Computed values

Compound	Space group	Theory	Range-separation parameter of the model dielectric function [Å⁻¹]
Cs2SiSe4	C2/m	a fit to the RPA's screening (on r²SCAN's bands)	1.16